DFT results

[rVV10] Bi2MgTe4 (R-3m, no. 166), ultrathin sheet, layer count 2: EA = 4.41 eV
[vdW-DF3-opt2] Ti2CrRh (P4/mmm), (110) surface, 4.2 Å film: DOS within ~0.2 eV of E_F = 1.485 states/eV per atom
[PET-MAD-S 1.6 (machine-learned potential)] AlGaInAs3 (P3m1, no. 156): elastic stiffness coefficient c44 = 29.63 GPa, Poisson's ratio (Hill) = 0.272, empirical-model Hv = 5.035 GPa, v_L (polycrystal) = 4.665 km/s, shear sound speed (polycrystalline) = 2.611 km/s, Debye characteristic temperature from elastic data = 297.2 K
[HSE06] Ti6GaN, (11-20) film, about 12 Å thick (on the ordered crystal's own axes), with Zr for the outermost Ti: DOS within ~0.2 eV of E_F = 0.654 states/eV per atom
[r2SCAN] Ga6Fe6Hf (Immm, no. 71), neutral missing Fe atom (v_Fe) (site 2 of 2), calculated in a cell of 26 atoms: mean outward relaxation of the nearest neighbours around the defect = -0.045 Å, maximum host-atom displacement Δr_max = 0.117 Å
[r2SCAN] Ba4SbBr5 (C2/m, no. 12), (010) face, 7.4 Å thick film: computed band-gap energy = 1.06 eV
[PBEsol] CrB-type GaSc, (100) face, 7.9 Å thick film: DOS within ~0.2 eV of E_F = 1.109 states/eV per atom
[HSE06] Ca2Pd2Ga (C2/c), (100) surface, 19.1 Å film: workfunction = 3.15 eV
[HSE06] AuAsTe (C2/m, no. 12), (100) face, 5.7 Å thick film (remark: doubtful: this k-mesh is coarse for a metal): VBM depth below vacuum = 5.21 eV
[LDA] CaScSe2 (R-3m), (10-10) surface, 3.4 Å film: DOS within ~0.2 eV of E_F = 0.827 states/eV per atom
[PET-MAD-S 1.6+D3(BJ) (machine-learned potential)] Bi2Li4NaCs (P3m1, no. 156): V/N = 30.4 Å3/atom
[PET-OMat-S (machine-learned potential)] MnAl3 (I4/mmm), Ga substituting for Al (site 1 of 2), 1 in 27: substitutional energy = 0.23 eV
[AK13] ZnHg6CdS8 (P-42m, no. 111), neutral antisite Zn on the Hg sublattice (Zn_Hg) (site 3 of 3), calculated in a cell of 32 atoms: computed maximum bandgap in the neighbourhood of the Fermi energy = 1.185 eV, computed E_gap (HOMO-LUMO) = 1.185 eV
[SevenNet-l3i5 (machine-learned potential)] CaYO2Cl (C2/m): formation energy = -3.08 eV atom⁻¹
[PET-OMAD-S (machine-learned potential)] Hf4Zr4CN (C2/m): shear sound speed (polycrystalline) = 2.245 km/s, Debye characteristic temperature from elastic data = 283.1 K
[r2SCAN] Zn2Hg2MgSe5 (I-4m2, no. 119): V/N = 26.0 Å3/atom